According to HSE06, AgAlGaS3Br (Cm) (1 + 1 superlattice) has a mass per unit volume of 3.731 g/cc, a ⟨d_NN⟩ of 2.295 Å, a lattice parameter along the a axis of 12.68 Å, a length of lattice vector b of 3.698 Å, a c of 7.310 Å and a lattice angle β of the conventional cell of 98.55 °.